{"compound": "(110)-oriented tetragonal MgTaPt2 surface", "space_group": "P4/mmm", "system": "film thickness 10.1 Å", "method": "HSE", "remark": "doubtful: it includes the strain energy of another functional's geometry", "surface energy [J/m²]": 2.07}
{"compound": "(11-20)-oriented rhombohedral NiCu3Al3 surface", "space_group": "R3m", "system": "film thickness 4.0 Å", "method": "HSEsol", "remark": "doubtful: it includes the strain energy of another functional's geometry", "surface energy [J/m²]": 1.69}
{"compound": "Sc2InN", "space_group": "Cmcm", "system": "(001) surface, 6.7 Å film", "method": "HSE", "remark": "doubtful: it includes the strain energy of another functional's geometry", "surface energy [J/m²]": 1.04}
{"compound": "(11-20)-oriented hexagonal CsNiBr3 surface", "space_group": "P63/mmc", "system": "film thickness 7.4 Å", "method": "GGA-PBEsol", "surface energy [J/m²]": 0.15}
{"compound": "(001)-oriented orthorhombic Ti2Ni3 surface", "space_group": "Cmcm", "system": "film thickness 4.3 Å", "method": "r2SCAN+rVV10", "remark": "doubtful: it includes the strain energy of another functional's geometry", "surface energy [J/m²]": 2.21}
{"compound": "HfZrNb2N4", "space_group": "P3m1", "system": "(11-20) surface, 6.1 Å film", "method": "r²SCAN", "surface energy [J/m²]": 2.50}
{"compound": "YWN2", "space_group": "Pnma", "system": "(001) surface, 5.2 Å film", "method": "GGA-PBEsol", "surface energy [J/m²]": 2.63}
{"compound": "(11-20)-oriented rhombohedral FrOsF6 surface", "space_group": "R-3", "system": "film thickness 12.1 Å", "method": "r2SCAN+D3(BJ)-ATM", "remark": "doubtful: it includes the strain energy of another functional's geometry", "surface energy [J/m²]": 0.15}
{"compound": "SrIrPdGa2", "space_group": "P4/nmm", "system": "(100) surface, 4.3 Å film", "method": "GGA-PBEsol", "surface energy [J/m²]": 1.00}
{"compound": "(001)-oriented orthorhombic SnO2 surface", "space_group": "Pnma", "system": "film thickness 16.9 Å", "method": "HISS", "remark": "doubtful: it includes the strain energy of another functional's geometry", "surface energy [J/m²]": 0.97}
{"compound": "Fe6Pt5Ni", "space_group": "Immm", "system": "(001) surface, 5.6 Å film", "method": "GGA-PBEsol", "surface energy [J/m²]": 2.45}
{"compound": "LaAu2GaSn", "space_group": "P4/nmm", "system": "(100) surface, 6.8 Å film", "method": "GGA-PBEsol", "surface energy [J/m²]": 1.08}
{"compound": "(11-20)-oriented hexagonal ZrAuIn surface", "space_group": "P63/mmc", "system": "film thickness 7.2 Å", "method": "r²SCAN", "surface energy [J/m²]": 1.35}
{"compound": "PtNi5Al6", "space_group": "Cmmm", "system": "(010) surface, 18.5 Å film", "method": "HSE", "remark": "doubtful: it includes the strain energy of another functional's geometry", "surface energy [J/m²]": 1.73}
{"compound": "(11-20)-oriented ReB2-type RuB2 surface", "space_group": "P63/mmc", "system": "film thickness 8.7 Å", "method": "r²SCAN", "surface energy [J/m²]": 2.69}
{"compound": "(001)-oriented orthorhombic MgRh2Si surface", "space_group": "Cmcm", "system": "film thickness 14.0 Å", "method": "GGA-PBEsol", "surface energy [J/m²]": 2.20}